Calculated properties

[r2SCAN+rVV10] Nb2O3I4 (P2_1/m): binding energy E_b between chains = 259 meV/Å, interchain E_b (no vdW correction) = 43 meV/Å